r2SCAN predicts that Sc4NS3 (Cmmm) (on the lattice of Sc4BS3) has a calculated band gap of 0.0 eV.